According to r2SCAN+rVV10, VTe3 (space group P21/c) has a net magnetic moment of 0.00 μB/atom.
At the DFT-r2SCAN level, Sc3Zr5 (space group Pmm2) shows a states at the Fermi level of 0.80 per eV per atom.